Simulation summary

When Sr2Ni4BiSb3 (P-4m2) is calculated with r2SCAN, the magnitude of e²qQ/h at the Bi site is 565 MHz and the highest zero-field quadrupole resonance frequency of the Bi nuclei is 94.1 MHz. When Mg4NiZn (I4/mcm) is calculated with r2SCAN, the magnitude of e²qQ/h at the Zn site is 14.7 MHz and the highest zero-field quadrupole resonance frequency of the Zn nuclei is 4.40 MHz. We ran r2SCAN on ZrNb2Al4 (I4/mmm) and found that its magnitude of e²qQ/h at the Nb site is 65.3 MHz, its highest zero-field quadrupole resonance frequency of the Nb nuclei is 10.9 MHz, its aluminum electric field gradient (Vzz) is -3.11 ×10²¹ V/m², its (Vxx − Vyy)/Vzz at the Al site is 0.04, its magnitude of e²qQ/h at the Al site is 11.0 MHz and its highest zero-field quadrupole resonance frequency of the Al nuclei is 3.30 MHz. When LiPdH2F8 (P-1) is calculated with r2SCAN+rVV10, the magnitude of e²qQ/h at the H site is 0.252 MHz and the highest zero-field quadrupole resonance frequency of the H nuclei is 0.190 MHz.